Calculated properties

diamond cubic Si (#227), Al–In complex (Al$_\text{Si}$–In$_\text{Si}$), most favourable atomic arrangement for each defect charge; HSE06; formation energy change ΔE$_{form}$ at the VBM for defect charge -1 and a -1.5% hydrostatic change in cell volume 155 meV; formation energy change ΔE$_{form}$ at the VBM for defect charge -1 and a +1.5% hydrostatic change in cell volume -153 meV; ΔE$_{f}$ at -2% biaxial strain in the (001) plane, lowest-energy defect orientation, q = -1, E$_{F}$ = E$_{VBM}$ 132 meV; ΔE$_{f}$ at +2% biaxial strain in the (001) plane, lowest-energy defect orientation, q = -1, E$_{F}$ = E$_{VBM}$ -450 meV; E$_{form}$(ε = -1%) − E$_{form}$(ε = 0), uniaxial σ ∥ [110], q = -1, E$_{F}$ = E$_{V}$, lowest-energy orientation -49 meV; E$_{form}$(ε = +1%) − E$_{form}$(ε = 0), uniaxial σ ∥ [110], q = -1, E$_{F}$ = E$_{V}$, lowest-energy orientation -129 meV
B1 TaC, substitutional Ge impurity at the Ta site; PBEsol (remark: not checked against measurements); change in defect formation energy at -1.5% volumetric strain under hydrostatic deformation 4 meV; change in defect formation energy at +1.5% volumetric strain under hydrostatic deformation -14 meV; formation energy shift under -2% in-plane biaxial strain on (001) -30 meV; formation energy shift under +2% in-plane biaxial strain on (001) -53 meV; change in defect formation energy at -1% strain under uniaxial stress along [100] 1 meV; change in defect formation energy at +1% strain under uniaxial stress along [100] -9 meV
theta-TaN (P-6m2), B on N's site; PBEsol (remark: not checked against measurements); change in defect formation energy at -1.5% volumetric strain under hydrostatic deformation 111 meV; change in defect formation energy at +1.5% volumetric strain under hydrostatic deformation -113 meV; formation energy shift under -2% in-plane biaxial strain on (001) 304 meV; formation energy shift under +2% in-plane biaxial strain on (001) -306 meV; change in defect formation energy at -1% strain under uniaxial stress along [100] 53 meV; change in defect formation energy at +1% strain under uniaxial stress along [100] -54 meV
cubic diamond (C), vacancy–H complex (v$_\text{C}$–H$_\text{i}$), most favourable atomic arrangement for each defect charge; HSE06; formation energy change ΔE$_{form}$ at the VBM for defect charge -1 and a -1.5% hydrostatic change in cell volume 87 meV; formation energy change ΔE$_{form}$ at the VBM for defect charge -1 and a +1.5% hydrostatic change in cell volume -95 meV; ΔE$_{f}$ at -2% biaxial strain in the (001) plane, lowest-energy defect orientation, q = -1, E$_{F}$ = E$_{VBM}$ 6 meV; ΔE$_{f}$ at +2% biaxial strain in the (001) plane, lowest-energy defect orientation, q = -1, E$_{F}$ = E$_{VBM}$ -523 meV; E$_{form}$(ε = -1%) − E$_{form}$(ε = 0), uniaxial σ ∥ [110], q = -1, E$_{F}$ = E$_{V}$, lowest-energy orientation -38 meV; E$_{form}$(ε = +1%) − E$_{form}$(ε = 0), uniaxial σ ∥ [110], q = -1, E$_{F}$ = E$_{V}$, lowest-energy orientation -151 meV
CaF2-type CoSi$_{2}$, substitutional Al impurity at the Si site; PBEsol (remark: not checked against measurements); change in defect formation energy at -1.5% volumetric strain under hydrostatic deformation 55 meV; change in defect formation energy at +1.5% volumetric strain under hydrostatic deformation -55 meV; formation energy shift under -2% in-plane biaxial strain on (001) 56 meV; formation energy shift under +2% in-plane biaxial strain on (001) -53 meV; change in defect formation energy at -1% strain under uniaxial stress along [100] 9 meV; change in defect formation energy at +1% strain under uniaxial stress along [100] -9 meV
C11b MoSi$_{2}$, substitutional W impurity at the Mo site; PBEsol (remark: not checked against measurements); change in defect formation energy at -1.5% volumetric strain under hydrostatic deformation 6 meV; change in defect formation energy at +1.5% volumetric strain under hydrostatic deformation -5 meV; formation energy shift under -2% in-plane biaxial strain on (001) 24 meV; formation energy shift under +2% in-plane biaxial strain on (001) -16 meV; change in defect formation energy at -1% strain under uniaxial stress along [100] 4 meV; change in defect formation energy at +1% strain under uniaxial stress along [100] -3 meV
β-Ga$_{2}$O$_{3}$ (#12), Mg–vacancy complex (Mg$_\text{Ga}$–v$_\text{O}$), most favourable atomic arrangement for each defect charge; HSE06 (remark: not checked against measurements); formation energy change ΔE$_{form}$ at the VBM for defect charge +1 and a -1.5% hydrostatic change in cell volume 115 meV; formation energy change ΔE$_{form}$ at the VBM for defect charge +1 and a +1.5% hydrostatic change in cell volume -126 meV; formation enthalpy change of the defect in charge state +1 with -2% equibiaxial strain in the (001) plane, Fermi energy at the valence-band edge 91 meV; formation enthalpy change of the defect in charge state +1 with +2% equibiaxial strain in the (001) plane, Fermi energy at the valence-band edge -104 meV; ΔE^f (q = +1, E$_{F}$ = E$_{v}$, σ ∥ [100], ε = -1%) -17 meV; ΔE^f (q = +1, E$_{F}$ = E$_{v}$, σ ∥ [100], ε = +1%) 12 meV
wurtzite GaN (P63mc), Ge on N's site, in its lowest form at each charge; HSE06 (remark: not checked against measurements); hydrostatic strain-induced shift in formation energy for charge state q = 0 at ΔV/V = -1.5% 345 meV; hydrostatic strain-induced shift in formation energy for charge state q = 0 at ΔV/V = +1.5% -338 meV; formation enthalpy change of the defect in charge state 0 with -2% equibiaxial strain in the (001) plane 576 meV; formation enthalpy change of the defect in charge state 0 with +2% equibiaxial strain in the (001) plane -729 meV; ΔE$_{form}$ (-1% strain, uniaxial stress ∥ [100], q = 0, most stable orientation) 43 meV; ΔE$_{form}$ (+1% strain, uniaxial stress ∥ [100], q = 0, most stable orientation) -144 meV